Relaxed structures from a DFT study of Pd on Ge's site in Ge (Fd-3m)

They can include metastable forms and reference structures, such as a clean host or a free molecule. Learned potentials proposed many of the starting structures, and made any amorphous part.

A periodic cell (Ge255Pd, charge -1, net moment 3 μB), relaxed in r2SCAN:
256
Lattice="-11.352 11.352 11.352 11.352 -11.352 11.352 11.352 11.352 -11.352" pbc="T T T"
Ge 8.512 8.516 -8.512
Ge 11.33 11.361 -8.522
Ge 8.522 14.169 -8.522
Ge 7.094 7.094 -7.094
Ge 12.771 7.098 -7.096
Ge 9.935 9.928 -7.09
Ge 7.09 12.773 -7.09
Ge 8.512 5.675 -5.674
Ge 14.188 5.677 -5.678
Ge 5.674 8.512 -5.674
Ge 11.35 8.509 -5.671
Ge 8.512 11.35 -5.678
Ge 5.671 14.188 -5.671
Ge 7.091 4.257 -4.256
Ge 12.771 4.256 -4.256
Ge 4.254 7.092 -4.254
Ge 9.933 7.091 -4.252
Ge 7.094 9.933 -4.256
Ge 4.252 12.771 -4.252
Ge 8.51 2.837 -2.837
Ge 14.193 2.84 -2.837
Ge 5.668 5.671 -2.833
Ge 11.352 5.672 -2.834
Ge 2.832 8.507 -2.832
Ge 8.512 8.512 -2.837
Ge 5.673 11.35 -2.837
Ge 2.834 14.19 -2.834
Ge 7.088 1.42 -1.417
Ge 12.773 1.421 -1.417
Ge 18.462 1.419 -1.418
Ge 1.386 1.451 -1.386
Ge 4.24 4.255 -1.418
Ge 9.93 4.255 -1.417
Ge 15.615 4.256 -1.417
Ge 1.417 7.078 -1.417
Ge 7.091 7.094 -1.419
Ge 12.771 7.095 -1.418
Ge 4.255 9.93 -1.419
Ge 9.933 9.933 -1.42
Ge 1.417 12.768 -1.417
Ge 7.095 12.771 -1.42
Ge 4.256 15.61 -1.418
Ge 1.417 18.453 -1.418
Ge 8.51 0 0
Ge 14.193 0.001 0.002
Ge 19.874 0.008 0.021
Pd 0.002 2.838 -0.001
Ge 5.664 2.837 0.001
Ge 11.351 2.838 0
Ge 17.039 2.838 0
Ge 2.83 5.668 0.021
Ge 8.51 5.675 0.002
Ge 14.192 5.675 -0.001
Ge -0.001 8.502 0.001
Ge 5.68 8.519 0.002
Ge 11.351 8.514 0
Ge 2.836 11.348 0.002
Ge 8.517 11.355 0
Ge 0 14.19 0
Ge 5.675 14.189 0
Ge 2.837 17.031 -0.001
Ge 0 19.877 0
Ge 1.417 -1.403 1.419
Ge 7.091 -1.419 1.42
Ge 12.772 -1.419 1.419
Ge 4.24 1.42 1.419
Ge 9.93 1.42 1.418
Ge 15.615 1.42 1.418
Ge -1.385 1.453 1.385
Ge 1.385 4.224 1.386
Ge 7.088 4.255 1.418
Ge 12.773 4.255 1.417
Ge -1.419 7.078 1.419
Ge 4.261 7.1 1.417
Ge 9.931 7.094 1.419
Ge 1.417 9.926 1.418
Ge 7.099 9.937 1.419
Ge -1.418 12.768 1.418
Ge 4.256 12.769 1.419
Ge 1.417 15.611 1.417
Ge -1.418 18.453 1.418
Ge 2.833 -2.832 2.833
Ge 8.512 -2.837 2.838
Ge 14.188 -2.84 2.84
Ge 5.669 0.005 2.833
Ge 11.352 0.003 2.835
Ge 17.03 -0.002 2.84
Ge 8.51 2.838 2.838
Ge 14.193 2.836 2.837
Ge 2.829 2.859 2.831
Ge 0.019 5.667 2.831
Ge 5.673 5.677 2.84
Ge 11.351 5.672 2.834
Ge -2.834 8.508 2.834
Ge 2.839 8.511 2.84
Ge 8.514 8.515 2.839
Ge 0 11.348 2.838
Ge 5.677 11.352 2.839
Ge -2.835 14.19 2.835
Ge 2.833 14.189 2.835
Ge -0.002 17.031 2.837
Ge 1.418 1.42 4.241
Ge -1.419 4.256 4.241
Ge 7.094 -4.257 4.257
Ge 12.771 -4.259 4.261
Ge 4.254 -1.417 4.255
Ge 9.933 -1.415 4.253
Ge 15.608 -1.42 4.258
Ge 7.091 1.418 4.257
Ge 12.772 1.419 4.257
Ge 4.262 4.255 4.263
Ge 9.932 4.256 4.257
Ge 15.611 4.257 4.256
Ge -4.255 7.092 4.255
Ge 1.416 7.1 4.262
Ge 7.095 7.095 4.258
Ge 12.77 7.09 4.252
Ge -1.42 9.93 4.257
Ge 4.257 9.933 4.258
Ge 9.932 9.933 4.26
Ge -4.253 12.771 4.253
Ge 1.417 12.77 4.257
Ge 7.095 12.77 4.26
Ge -1.419 15.61 4.257
Ge 4.251 15.609 4.252
Ge 8.512 -5.675 5.679
Ge 14.184 -5.681 5.683
Ge 5.674 -2.836 5.675
Ge 11.35 -2.833 5.671
Ge 2.833 0.005 5.67
Ge 8.512 0 5.675
Ge 14.188 -0.002 5.678
Ge 0 2.838 5.665
Ge 5.681 2.839 5.682
Ge 11.352 2.837 5.676
Ge -2.833 5.672 5.67
Ge 2.839 5.678 5.674
Ge 8.515 5.676 5.678
Ge 14.19 5.675 5.674
Ge -5.675 8.512 5.675
Ge 0.001 8.519 5.682
Ge 5.677 8.515 5.678
Ge 11.353 8.508 5.67
Ge -2.838 11.351 5.675
Ge 2.838 11.353 5.678
Ge 8.518 11.356 5.683
Ge -5.671 14.189 5.671
Ge -0.001 14.19 5.677
Ge 5.67 14.191 5.671
Ge 12.769 -7.096 7.112
Ge 4.256 -4.257 7.095
Ge 9.934 -4.252 7.091
Ge 1.419 -1.418 7.092
Ge 7.094 -1.419 7.096
Ge 12.771 -1.422 7.097
Ge -1.418 1.42 7.089
Ge 4.256 1.419 7.093
Ge 9.933 1.417 7.096
Ge -4.256 4.257 7.092
Ge 1.417 4.256 7.089
Ge 7.099 4.256 7.1
Ge 12.77 4.258 7.096
Ge -7.095 7.094 7.095
Ge -1.419 7.094 7.093
Ge 4.257 7.095 7.096
Ge 9.932 7.097 7.096
Ge -4.257 9.932 7.095
Ge 1.418 9.938 7.1
Ge 7.097 9.935 7.098
Ge 12.768 9.927 7.09
Ge -7.09 12.773 7.09
Ge -1.421 12.771 7.096
Ge 4.259 12.771 7.096
Ge 7.09 15.606 7.091
Ge 8.521 -8.494 8.523
Ge 5.678 -5.674 8.512
Ge 11.33 -5.684 8.523
Ge 2.836 -2.836 8.513
Ge 8.512 -2.841 8.513
Ge -0.002 0.001 8.511
Ge 5.674 0.001 8.513
Ge 11.35 -0.004 8.516
Ge -2.838 2.836 8.511
Ge 2.837 2.839 8.511
Ge 8.517 2.837 8.518
Ge -5.675 5.674 8.513
Ge 0.001 5.675 8.511
Ge 5.678 5.677 8.515
Ge 11.353 5.679 8.515
Ge -8.513 8.516 8.512
Ge -2.837 8.512 8.514
Ge 2.839 8.516 8.516
Ge 8.519 8.52 8.519
Ge -5.679 11.35 8.513
Ge -0.001 11.356 8.518
Ge 5.681 11.357 8.519
Ge -8.522 14.169 8.522
Ge 7.089 -4.253 9.936
Ge 4.251 -1.414 9.933
Ge 9.933 -1.425 9.935
Ge 1.417 1.421 9.931
Ge 7.095 1.418 9.934
Ge -1.417 4.255 9.931
Ge 4.256 4.257 9.933
Ge 9.934 4.259 9.935
Ge -4.252 7.09 9.933
Ge 1.418 7.095 9.933
Ge 7.096 7.098 9.933
Ge -7.09 9.927 9.936
Ge -1.42 9.933 9.934
Ge 4.259 9.934 9.934
Ge 9.933 9.949 9.934
Ge 9.966 -7.129 9.967
Ge 8.521 -5.685 11.332
Ge -8.522 11.359 11.332
Ge 5.67 -2.833 11.351
Ge 2.834 0.004 11.353
Ge 8.514 -0.004 11.352
Ge 0 2.838 11.353
Ge 5.675 2.838 11.353
Ge -2.835 5.672 11.353
Ge 2.834 5.672 11.352
Ge 8.514 5.679 11.354
Ge -5.671 8.508 11.351
Ge 0 8.514 11.353
Ge 5.671 8.509 11.354
Ge 7.111 -7.096 12.771
Ge 4.259 -4.258 12.771
Ge 1.417 -1.419 12.772
Ge 7.095 -1.422 12.772
Ge -1.418 1.42 12.774
Ge 4.256 1.42 12.773
Ge -4.257 4.256 12.772
Ge 1.417 4.255 12.774
Ge 7.095 4.258 12.771
Ge -7.096 7.097 12.771
Ge -1.419 7.094 12.773
Ge 4.252 7.091 12.771
Ge 7.09 9.928 12.769
Ge 5.681 -5.681 14.185
Ge 2.838 -2.84 14.189
Ge 0 0 14.194
Ge 5.677 -0.001 14.189
Ge -2.838 2.839 14.194
Ge 2.836 2.836 14.194
Ge -5.678 5.677 14.189
Ge -0.002 5.675 14.194
Ge 5.674 5.675 14.192
Ge 4.256 -1.42 15.609
Ge 1.417 1.42 15.616
Ge -1.419 4.255 15.616
Ge 4.255 4.257 15.612
Ge 2.839 -0.002 17.031
Ge -0.001 2.837 17.04
Ge -1.419 1.419 18.464
Ge 0.02 0.007 19.874

A periodic cell (Ge255Pd, charge +1, net moment 1 μB), relaxed in r2SCAN:
256
Lattice="-11.352 11.352 11.352 11.352 -11.352 11.352 11.352 11.352 -11.352" pbc="T T T"
Ge 7.094 7.096 -7.095
Ge 12.768 7.101 -7.101
Ge 9.926 9.958 -7.119
Ge 14.185 5.678 -5.68
Ge 5.676 8.515 -5.677
Ge 11.354 8.532 -5.694
Ge 8.512 11.358 -5.68
Ge 18.426 4.265 -4.265
Ge 4.259 7.093 -4.254
Ge 9.933 7.107 -4.269
Ge 15.599 7.099 -4.261
Ge 7.094 9.933 -4.258
Ge 4.25 12.767 -4.252
Ge 2.867 2.846 -2.843
Ge 5.697 5.684 -2.846
Ge 11.353 5.684 -2.846
Ge 17.013 5.677 -2.839
Ge 2.838 8.508 -2.836
Ge 8.521 8.521 -2.842
Ge 5.675 11.352 -2.839
Ge 2.835 14.192 -2.834
Ge 8.512 14.189 -2.839
Ge 7.106 1.419 -1.419
Ge 1.47 1.476 -1.362
Ge 4.284 4.264 -1.427
Ge 9.935 4.261 -1.423
Ge 15.597 4.257 -1.419
Ge 1.419 7.082 -1.413
Ge 7.106 7.1 -1.42
Ge 12.766 7.1 -1.421
Ge 4.256 9.929 -1.418
Ge 9.936 9.938 -1.419
Ge 1.418 12.768 -1.416
Ge 7.093 12.771 -1.418
Ge 4.257 15.609 -1.418
Ge 1.418 18.45 -1.415
Ge 2.867 -0.005 0.008
Ge 5.689 2.838 0
Ge 11.351 2.838 0
Ge 17.014 2.838 0
Ge 2.865 5.678 -0.009
Ge 8.521 5.679 0.001
Ge 14.182 5.679 0
Ge -0.001 8.506 0
Ge 5.686 8.519 -0.006
Ge 11.351 8.519 0
Ge 2.839 11.35 0.001
Ge 8.516 11.355 -0.002
Ge -0.001 14.19 0
Ge 5.675 14.19 0
Ge 2.839 17.03 0
Ge 0 19.873 0
Ge 1.419 -1.406 1.413
Ge 18.427 -1.426 1.428
Ge 4.284 1.411 1.427
Ge 9.935 1.415 1.423
Ge 15.597 1.419 1.419
Ge 1.465 4.198 1.362
Ge 7.106 4.257 1.419
Ge 12.768 4.261 1.423
Ge 18.419 4.265 1.427
Ge 4.276 7.102 1.427
Ge 9.937 7.1 1.421
Ge 15.596 7.1 1.42
Ge 1.418 9.929 1.416
Ge 7.1 9.937 1.423
Ge 4.257 12.771 1.419
Ge 1.418 15.611 1.417
Ge 2.838 -2.832 2.837
Ge 14.185 -2.842 2.84
Ge 19.864 -2.834 2.832
Ge -0.008 0.05 2.788
Ge 5.697 -0.009 2.847
Ge 11.353 -0.008 2.846
Ge 17.013 -0.001 2.839
Ge 2.866 2.828 2.842
Ge 8.521 2.838 2.842
Ge 14.182 2.837 2.842
Ge 19.835 2.847 2.843
Ge 0.006 5.626 2.788
Ge 5.689 5.677 2.839
Ge 11.35 5.684 2.846
Ge 17.006 5.684 2.847
Ge 2.838 8.509 2.832
Ge 8.518 8.518 2.84
Ge -0.001 11.349 2.834
Ge 5.676 11.351 2.838
Ge -2.836 14.192 2.834
Ge 2.835 14.188 2.835
Ge -0.001 17.031 2.834
Ge 1.419 1.425 4.245
Ge -1.421 4.251 4.245
Ge 1.425 7.07 4.232
Ge 7.094 -4.257 4.258
Ge 12.768 -4.264 4.263
Ge 4.259 -1.417 4.255
Ge 9.932 -1.431 4.269
Ge 15.599 -1.424 4.262
Ge 7.106 1.418 4.263
Ge 12.766 1.417 4.262
Ge 18.425 1.411 4.266
Ge 4.276 4.265 4.265
Ge 9.937 4.259 4.262
Ge 15.596 4.258 4.263
Ge 7.104 7.099 4.262
Ge 12.77 7.107 4.269
Ge -1.417 9.927 4.251
Ge 4.257 9.932 4.257
Ge 9.934 9.939 4.263
Ge -4.251 12.767 4.252
Ge 1.415 12.77 4.252
Ge 7.094 12.772 4.261
Ge -1.416 15.61 4.252
Ge 4.25 15.613 4.252
Ge 8.512 -5.682 5.68
Ge 14.19 -5.678 5.682
Ge 11.354 -2.856 5.694
Ge 5.676 -2.84 5.678
Ge 2.838 0.001 5.67
Ge 8.521 -0.004 5.684
Ge 14.185 -0.002 5.68
Ge -0.001 2.838 5.669
Ge 5.687 2.832 5.681
Ge 11.351 2.838 5.681
Ge 17.015 2.844 5.682
Ge -2.839 5.674 5.671
Ge 2.838 5.67 5.672
Ge 8.518 5.678 5.68
Ge 14.182 5.68 5.684
Ge -5.677 8.515 5.678
Ge -0.004 8.496 5.658
Ge 5.675 8.512 5.675
Ge 11.348 8.532 5.694
Ge -2.834 11.35 5.672
Ge 2.83 11.347 5.669
Ge 8.513 11.354 5.683
Ge -5.664 14.196 5.67
Ge -0.001 14.19 5.672
Ge 5.664 14.184 5.671
Ge -2.831 17.032 5.669
Ge 12.771 -7.101 7.109
Ge 9.926 -4.282 7.12
Ge 1.416 -1.413 7.09
Ge 7.094 -1.42 7.095
Ge 12.768 -1.425 7.102
Ge -1.42 1.422 7.092
Ge 4.256 1.42 7.092
Ge 9.936 1.418 7.101
Ge -4.258 4.256 7.092
Ge 1.418 4.253 7.092
Ge 7.101 4.261 7.1
Ge 12.767 4.258 7.101
Ge -7.095 7.096 7.095
Ge -1.417 7.088 7.09
Ge 4.257 7.095 7.094
Ge 9.935 7.101 7.102
Ge -4.248 9.928 7.091
Ge 1.418 9.921 7.083
Ge 7.092 9.935 7.098
Ge -7.074 12.762 7.086
Ge -1.415 12.769 7.091
Ge 4.244 12.77 7.09
Ge -4.245 15.61 7.09
Ge 1.414 15.611 7.091
Ge 2.833 -2.834 8.512
Ge 8.512 -2.842 8.52
Ge -0.001 0.004 8.511
Ge 5.675 -0.001 8.515
Ge 11.351 -0.003 8.519
Ge 2.839 2.838 8.513
Ge 8.516 2.836 8.518
Ge -5.676 5.677 8.515
Ge -0.001 5.671 8.511
Ge 5.676 5.676 8.513
Ge 11.351 5.679 8.519
Ge -8.513 8.518 8.52
Ge -2.834 8.51 8.512
Ge 2.83 8.507 8.51
Ge 8.513 8.52 8.516
Ge -0.002 11.344 8.506
Ge 5.654 11.344 8.506
Ge -5.662 11.351 8.513
Ge -2.831 14.189 8.511
Ge 2.83 14.19 8.511
Ge 8.485 14.181 8.511
Ge 11.344 -5.726 8.564
Ge 7.073 -4.248 9.925
Ge 4.25 -1.414 9.93
Ge 9.932 -1.423 9.937
Ge 1.418 1.421 9.931
Ge 7.094 1.419 9.934
Ge -1.42 4.254 9.931
Ge 4.257 4.257 9.933
Ge 9.932 4.259 9.935
Ge -4.251 7.09 9.93
Ge 1.415 7.09 9.933
Ge 7.094 7.098 9.934
Ge -7.074 9.924 9.925
Ge -1.415 9.928 9.931
Ge 4.244 9.928 9.932
Ge 9.932 9.947 9.939
Ge 1.416 12.767 9.929
Ge 7.067 12.763 9.926
Ge 9.883 -7.151 9.991
Pd 11.351 -8.515 11.35
Ge 2.835 5.673 11.35
Ge 5.664 8.509 11.347
Ge 8.486 11.349 11.344
Ge 8.483 -5.672 11.361
Ge 5.663 -2.832 11.358
Ge 2.835 0.004 11.355
Ge 8.512 -0.002 11.352
Ge -0.001 2.838 11.352
Ge 5.675 2.838 11.352
Ge -2.836 5.672 11.355
Ge 8.512 5.678 11.353
Ge -5.664 8.508 11.358
Ge -0.001 8.509 11.352
Ge -2.831 11.349 11.352
Ge 2.83 11.349 11.353
Ge 9.884 -9.874 12.716
Ge 9.932 -4.27 12.765
Ge 1.415 -1.414 12.772
Ge 7.094 -1.422 12.77
Ge -1.42 1.421 12.774
Ge 4.257 1.419 12.771
Ge 9.932 1.416 12.769
Ge -4.258 4.257 12.771
Ge 1.419 4.255 12.774
Ge 7.094 4.257 12.771
Ge -7.096 7.098 12.77
Ge -1.416 7.09 12.772
Ge 4.25 7.09 12.775
Ge 9.932 7.099 12.768
Ge -4.245 9.927 12.772
Ge 1.414 9.928 12.773
Ge 2.83 -2.831 14.194
Ge 8.513 -2.844 14.189
Ge -0.001 0.004 14.193
Ge 5.676 0 14.191
Ge -2.84 2.838 14.192
Ge 2.839 2.837 14.192
Ge -5.677 5.675 14.191
Ge -0.001 5.671 14.193
Ge 5.675 5.677 14.19
Ge -2.831 8.507 14.194
Ge 7.092 -4.259 15.607
Ge 4.257 -1.419 15.61
Ge 1.418 1.422 15.613
Ge -1.42 4.253 15.613
Ge 4.256 4.256 15.613
Ge 2.839 0.006 17.032
Ge -0.001 2.838 17.036
Ge 1.425 -1.394 18.472
Ge -1.42 1.425 18.461
Ge 0.007 0.05 19.916

A periodic cell (Ge255Pd), relaxed in r2SCAN:
256
Lattice="-11.352 11.352 11.352 11.352 -11.352 11.352 11.352 11.352 -11.352" pbc="T T T"
Ge 8.522 8.527 -8.509
Ge 11.354 11.344 -8.454
Ge 8.505 14.193 -8.454
Ge 7.097 7.101 -7.096
Ge 12.769 7.104 -7.094
Ge 9.927 9.919 -7.056
Ge 7.081 12.766 -7.056
Ge 8.51 5.677 -5.673
Ge 14.19 5.679 -5.678
Ge 5.675 8.514 -5.674
Ge 11.354 8.502 -5.652
Ge 8.508 11.347 -5.651
Ge 5.663 14.193 -5.652
Ge 7.084 4.256 -4.257
Ge 12.772 4.257 -4.258
Ge 9.928 7.084 -4.242
Ge 7.087 9.926 -4.241
Ge 12.773 9.922 -4.235
Ge 4.245 12.767 -4.243
Ge 9.931 12.77 -4.239
Ge 7.083 15.612 -4.235
Ge 14.195 2.839 -2.84
Ge 5.654 5.666 -2.833
Ge 11.352 5.667 -2.831
Ge 8.505 8.503 -2.828
Ge 14.196 8.501 -2.826
Ge 5.664 11.344 -2.828
Ge 11.35 11.346 -2.825
Ge 8.507 14.188 -2.825
Ge 5.662 17.035 -2.826
Ge 7.081 1.425 -1.419
Ge 12.775 1.425 -1.417
Ge 18.481 1.433 -1.419
Ge 4.22 4.243 -1.418
Ge 9.927 4.251 -1.417
Ge 15.62 4.25 -1.419
Ge 7.079 7.081 -1.415
Ge 12.774 7.084 -1.412
Ge 4.242 9.918 -1.415
Ge 9.927 9.923 -1.412
Ge 7.084 12.766 -1.412
Ge 4.245 15.613 -1.412
Ge 8.503 0.01 0.001
Ge 14.198 0.01 0
Ge 2.739 0.097 -0.027
Ge 19.962 0.097 0.027
Pd 0 2.838 0
Ge 5.654 2.838 0.001
Ge 11.351 2.838 0
Ge 17.047 2.838 0
Ge 2.739 5.578 0.029
Ge 8.503 5.666 0
Ge 14.198 5.666 0.001
Ge -0.001 8.493 0.001
Ge 5.64 8.479 0.002
Ge 11.351 8.504 0
Ge 2.827 11.342 0
Ge 8.498 11.337 0
Ge -0.001 14.19 0.001
Ge 5.665 14.19 0
Ge 2.827 17.037 0.001
Ge -0.001 19.886 0
Ge 1.404 -1.384 1.42
Ge 7.079 -1.406 1.416
Ge 12.774 -1.408 1.414
Ge 18.497 -1.368 1.42
Ge 4.22 1.433 1.42
Ge 9.927 1.425 1.418
Ge 15.62 1.425 1.42
Ge 7.081 4.25 1.42
Ge 12.775 4.251 1.418
Ge 4.204 7.043 1.42
Ge -1.406 7.059 1.42
Ge 9.928 7.084 1.413
Ge 1.412 9.92 1.42
Ge 7.071 9.91 1.416
Ge 12.774 9.923 1.413
Ge -1.414 12.766 1.418
Ge 4.245 12.767 1.413
Ge 9.925 12.764 1.414
Ge 1.412 15.614 1.418
Ge 7.084 15.613 1.413
Ge -1.414 18.459 1.42
Ge -1.316 1.523 1.527
Ge 1.313 4.152 1.53
Ge 2.827 -2.818 2.834
Ge 8.505 -2.828 2.829
Ge 14.196 -2.826 2.827
Ge 5.654 0.009 2.834
Ge 11.352 0.009 2.831
Ge 17.04 0.009 2.843
Ge 8.506 2.839 2.841
Ge 14.195 2.836 2.841
Ge 5.662 5.667 2.843
Ge 11.349 5.666 2.831
Ge -2.83 8.493 2.834
Ge 2.828 8.501 2.843
Ge 8.505 8.501 2.827
Ge 14.197 8.503 2.829
Ge 0 11.345 2.841
Ge 5.662 11.344 2.827
Ge 11.352 11.346 2.826
Ge -2.83 14.191 2.831
Ge 2.827 14.188 2.831
Ge 8.507 14.191 2.826
Ge -0.003 17.034 2.841
Ge 5.664 17.036 2.829
Ge 2.846 2.836 2.899
Ge -0.003 5.686 2.9
Ge 9.928 -1.408 4.243
Ge 12.773 7.083 4.243
Ge 9.928 9.922 4.236
Ge 7.083 12.767 4.236
Ge 4.244 15.613 4.243
Ge 4.251 -1.415 4.263
Ge 15.614 -1.416 4.256
Ge 1.433 1.405 4.305
Ge 7.084 1.42 4.258
Ge 12.772 1.419 4.259
Ge -1.434 4.272 4.305
Ge 4.271 4.261 4.297
Ge 9.93 4.257 4.259
Ge 15.617 4.256 4.258
Ge -4.254 7.09 4.263
Ge 1.422 7.11 4.297
Ge 7.088 7.092 4.256
Ge -1.419 9.923 4.258
Ge 4.253 9.927 4.256
Ge 1.418 12.769 4.259
Ge -1.42 15.611 4.259
Ge 8.501 11.34 5.64
Ge 5.675 -2.839 5.675
Ge 11.354 -2.826 5.652
Ge 2.848 -0.012 5.712
Ge 8.51 -0.001 5.674
Ge 14.19 -0.003 5.679
Ge -0.001 2.838 5.698
Ge 5.688 2.834 5.702
Ge 11.351 2.838 5.676
Ge -2.85 5.687 5.712
Ge 2.841 5.68 5.701
Ge 8.512 5.678 5.679
Ge 14.191 5.677 5.674
Ge -0.005 8.527 5.702
Ge 5.674 8.513 5.678
Ge 11.348 8.501 5.652
Ge -2.84 11.349 5.674
Ge 2.839 11.351 5.679
Ge -0.001 14.19 5.676
Ge 5.662 14.186 5.652
Ge 9.917 12.756 7.048
Ge 4.262 -4.26 7.097
Ge 15.603 -4.262 7.09
Ge 9.927 -4.244 7.057
Ge 7.096 -1.425 7.097
Ge 12.769 -1.429 7.095
Ge 4.267 1.415 7.117
Ge 9.932 1.417 7.094
Ge 1.419 4.258 7.113
Ge 7.105 4.261 7.11
Ge 12.77 4.259 7.094
Ge -7.099 7.101 7.097
Ge -1.424 7.106 7.117
Ge 4.262 7.101 7.111
Ge 9.933 7.104 7.095
Ge -4.264 9.935 7.097
Ge 1.422 9.944 7.11
Ge 7.098 9.937 7.09
Ge 12.774 9.918 7.056
Ge -1.422 12.771 7.094
Ge 4.265 12.772 7.095
Ge 7.079 15.613 7.056
Ge 5.687 -5.685 8.51
Ge 11.353 -5.668 8.455
Ge 8.522 -2.851 8.51
Ge 14.179 -2.859 8.519
Ge 5.687 -0.008 8.526
Ge 11.349 -0.007 8.512
Ge 2.843 2.839 8.527
Ge 8.522 2.836 8.522
Ge 14.18 2.839 8.521
Ge 0 5.682 8.527
Ge 5.685 5.684 8.524
Ge 11.352 5.682 8.512
Ge -2.847 8.526 8.526
Ge 2.845 8.524 8.524
Ge 8.522 8.534 8.519
Ge 11.348 11.342 8.453
Ge -5.69 11.361 8.51
Ge -0.003 11.361 8.522
Ge 5.695 11.361 8.519
Ge -2.846 14.188 8.512
Ge 8.503 14.187 8.454
Ge 10.035 -7.201 9.824
Ge 7.145 -4.309 9.933
Ge 12.756 -4.293 9.934
Ge 4.278 -1.442 9.937
Ge 9.938 -1.432 9.933
Ge 1.425 1.412 9.939
Ge 7.105 1.415 9.94
Ge 12.764 1.414 9.935
Ge -1.427 4.264 9.939
Ge 4.265 4.261 9.94
Ge 9.938 4.262 9.935
Ge -4.281 7.117 9.937
Ge 1.422 7.104 9.94
Ge 7.107 7.11 9.937
Ge 12.763 7.107 9.933
Ge -1.424 9.944 9.94
Ge 4.271 9.946 9.937
Ge -7.148 9.984 9.933
Ge 9.946 9.968 9.933
Ge 8.61 -5.774 11.325
Ge 5.71 -2.873 11.351
Ge 2.851 -0.015 11.353
Ge 8.523 -0.009 11.353
Ge -0.001 2.838 11.352
Ge 5.684 2.838 11.352
Ge -2.853 5.69 11.353
Ge 2.851 5.69 11.352
Ge 8.523 5.685 11.352
Ge -5.712 8.548 11.351
Ge -0.001 8.523 11.352
Ge 5.71 8.549 11.354
Ge 7.129 -7.109 12.772
Ge 4.271 -4.271 12.768
Ge 7.107 -1.434 12.768
Ge 4.265 1.414 12.765
Ge 1.425 4.264 12.766
Ge 7.105 4.261 12.765
Ge -7.11 7.11 12.768
Ge -1.425 7.104 12.765
Ge 4.279 7.117 12.768
Ge 5.695 -5.686 14.186
Ge 5.685 -0.008 14.181
Ge 2.843 2.837 14.178
Ge -0.002 5.682 14.178
Ge 5.687 5.683 14.179
Ge 4.262 -1.426 15.594
Ge 1.419 1.418 15.592
Ge 7.105 1.415 15.595
Ge -1.421 4.258 15.592
Ge 4.267 4.26 15.588
Ge -4.265 7.101 15.594
Ge 1.421 7.106 15.588
Ge 5.674 -2.838 17.027
Ge 2.841 -0.005 17.004
Ge -0.001 2.838 17.007
Ge 5.687 2.841 17.004
Ge -2.844 5.68 17.004
Ge 2.848 5.687 16.993
Ge 4.269 1.414 18.409
Ge 1.432 4.271 18.4
Ge 2.845 2.84 19.807
Ge 2.828 -2.826 19.862
Ge 1.312 1.522 21.176
